Computed values

## LaBi [Fm-3m], (100) surface
r²SCAN+rVV10 results
work function: 3.82 eV

## orthorhombic La3AlGe (011) [No. 69]
r2SCAN results
work function: 2.28 eV

## tetragonal Cu3GeTe4 (102) [No. 121]
r²SCAN+rVV10 results
work function: 5.02 eV

## tetragonal Er2MgGa2 (201) [No. 127]
r2SCAN results
work function: 3.85 eV

## tetragonal YCu6Ge2 (103) [No. 123]
r2SCAN results
work function: 4.26 eV

## hexagonal Y5Pb3 (0001) [No. 193]
r2SCAN results
work function: 2.72 eV

## orthorhombic Ta4Mo3Fe (112) [No. 47]
r2SCAN results
work function: 4.66 eV

## TbAl2Ge2 [P-3m1], (10-12) surface
r2SCAN results
work function: 4.18 eV

## orthorhombic CaCu6Ge2 (021) [No. 63]
r2SCAN results
work function: 3.92 eV

## hexagonal Hf3Ta2Ge3 (10-11) [No. 193]
r²SCAN+rVV10 results
work function: 3.88 eV

## Hf4GaC2 [P63/mmc], (10-10) surface
r2SCAN results
work function: 3.56 eV

## Pr2InH2 [I4/mmm], (103) surface
r2SCAN results
work function: 3.16 eV

## L12 Cu3Al (111) [No. 221]
r2SCAN results
work function: 4.86 eV

## Hf5Ge3 [P63/mcm], (11-22) surface
r2SCAN results
work function: 3.84 eV

## Y2ZrN3 [C2/m], (10-1) surface
r2SCAN results
work function: 1.65 eV

## C14 VBe2 (10-10) [No. 194]
r2SCAN results
work function: 4.09 eV

## tetragonal SrPt2Al2 (001) [No. 139]
r2SCAN results
work function: 2.23 eV

## hexagonal La5Si3 (0001) [No. 193]
r2SCAN results
work function: 2.14 eV

## tetragonal VZn2 (001) [No. 139]
r2SCAN results
work function: 4.44 eV

## triclinic Li2Cu3 (101) [No. 2]
r2SCAN results
work function: 2.90 eV

## UNiAs2 [P4/nmm], (103) surface
r2SCAN results
work function: 4.03 eV

## tetragonal TiCuGeAs (111) [No. 129]
r2SCAN results
work function: 4.51 eV

## orthorhombic ZrFe6Ga6 (011) [No. 71]
r2SCAN results
work function: 4.22 eV

## hexagonal Ti3V2Ge3 (11-22) [No. 193]
PBEsol results
work function: 4.12 eV